Task: estimate the PET-OMAD-S (machine-learned potential) result for Pb2STe (space group R3m) (R3m order with 38% unlike pairs).
Answer: energy relative to the R-3m ordering with 25% unlike pairs -0.897 meV per atom